La2PtAl (Amm2) by DFT-HSE06 -> volume 27.3 Å³ per atom